Calculated properties

| crystal | symmetry | system | method | remark | result |
|---|---|---|---|---|---|
| titanium nitride (113) surface | Fm-3m, no. 225 | unreconstructed, vicinal to Ti-ended (111), lowest-energy edge termination in PBEsol at midway chemical potentials, whose least coordinated atom is N with 3 neighbours, with 1.3 more N atoms per period than the crystal and its terraces would have | LDA on rescaled PBEsol geometries | not checked against measurements | surface energy σ (chemical potentials midway between the pure elements' limits) 2.9 J/m^2 |
| c-CeO2(110) (fluorite, Fm-3m, free-standing slab, 8 cation layers) | - | at +2% biaxial strain, bare | r²SCAN on r²SCAN+rVV10 geometries | not checked against measurements | surface energy σ (mean of both faces, relative to the equally strained crystal) 1.2 J/m^2; energy relative to the bulk cubic (fluorite, Fm-3m) phase without strain 433.7 meV per cation; energy of the equally strained crystal that it was cut from relative to the bulk cubic (fluorite, Fm-3m) phase without strain 21.3 meV per cation; absolute vacuum-level difference between the two surfaces 0.00 eV |
| a free-standing (100) film of 7 cation layers cut from tetragonal (P42/nmc) Hf0.5Zr0.5O2 | - | indexed on a 3.6 × 3.6 × 5.2 Å cell, Hf and Zr in alternate planes, bare | r²SCAN on r²SCAN+rVV10 geometries | not checked against measurements; it may have no barrier to the lower form; only metastable | surface energy σ (mean of both faces) 1.7 J/m^2 |